Calculated properties

Formula; Symmetry; System; Theory; Remark; Result; measured
LaLuO3; P3m1; (11-20) surface, 7.5 Å film; HSE06@PBE; -; ionization potential 5.48 eV; -
B4PN3; P-43m; neutral P vacancy, 64-atom cell; r2SCAN; doubtful; "net spin magnetization integrated over the cell 0.481 μ_B; largest on-site spin moment 0.053 μ_B"; -
Al2 S1 Se1; R3m, no. 160; isolated sheet, 3 layers thick; r2SCAN+D4; -; ionization potential 5.92 eV; -
hexagonal close-packed Ni; -; (0001) face, 11.9 Å slab; PBE; -; electron work function 5.15 eV; Ni (Fm-3m): work function 5.35 eV
In2 P6 Sc3 Y1; C2/m, no. 12; -; LDA; -; average volume per atom 19.4 Å3/atom; -
hcp Rh; P63/mmc; (10-11) surface, 10.4 Å film; optB88-vdW; -; electron work function 5.08 eV; Rh (Fm-3m): work function 4.72 eV (thermionic)
C3 Ta2 Zr1; P-3m1, no. 164; hafnium dopant on a zirconium site, on 1 of 4 sublattice sites; SCAN; -; DOS within ~0.4 eV of EF 0.275 states/eV per atom; -
La1 Si2 Ti1; Pmc21, no. 26; niobium dopant on a titanium site, x_Nb = 25%; PBE; -; DOS within ~0.4 eV of EF 0.749 states/eV per atom; -
Bi1 Nb1 O6 Sn2; R3, no. 146; -; rev-vdW-DF2; -; mh* (harmonic average over directions) 0.672 m0; -
Hf1 O5 W1; Pmm2, no. 25; -; B3LYP; -; "computed largest energy gap near the Fermi level 1.339 eV; computed energy of the lowest unoccupied state relative to the highest occupied state 1.339 eV"; -
SeS; C2; -; vdW-DF-cx; -; "G_Hill 19.28 GPa; E_Hill 48.02 GPa; Hill-averaged Poisson ratio 0.245; isotropic aggregate VP 3.738 km s⁻¹; S-wave velocity of the polycrystalline material 2.171 km s⁻¹; ΘD (elastic) 253.9 K"; -
Sc4AlInN6; Cmmm; -; HSE06; -; computed electronic band gap 1.53 eV; -